DFT results

Crystal, Case, Functional, Remark, r(Hf_attacked–O_leaving) [Å], d(Hf–S) between the attacked atom and the S from the molecule [Å], Distance between the S of the molecule and the transferred H [Å], d(O_leaving–H_transferred) [Å]
a-HfSiO₄, "reaction Hf-O + H2S → Hf-SH + H-O of one molecule with one Hf-O bond, for one 2.06 Å Hf–O linkage taken as typical, its attacked Hf starting with 6 bonds to O and its outgoing O with 3 to Hf at 111° and 115° to the linkage, once the molecule has reacted", r2SCAN+rVV10, a learned potential made the glass; other bonds change too; the attacked bond doesn't fully break, 2.21, 2.75, 2.71, 0.98